Calculated properties

We ran rev-vdW-DF2 on Br_Si in C54-TiSi2(131) (Si/Ti termination, site depth 0.5 Å) (shortest axis a, longest axis c, bromine relaxes out of the lattice site) (remark: metastable, as the impurity lies lower away from the site) and found that its height of Br above the clean surface's top atoms is 1.25 Å, its displacement of Br from the lattice site is 2.01 Å, its distance from Br to the nearest Ti is 2.71 Å, its distance from Br to the nearest Si is 2.84 Å, its Bader charge of Br is -0.61 e and its largest displacement of a host atom is 1.17 Å.
When Br substituting for one Si atom at a depth of 5.0 Å in Si/Ti-terminated TiSi(210) (setting with a > c > b) is calculated with rev-vdW-DF2, the height of Br above the clean surface's top atoms is -5.06 Å, the displacement of Br from the lattice site is 0.48 Å, the distance from Br to the nearest Ti is 2.34 Å, the distance from Br to the nearest Si is 2.83 Å, the Bader charge of Br is -0.87 e and the largest displacement of a host atom is 0.27 Å.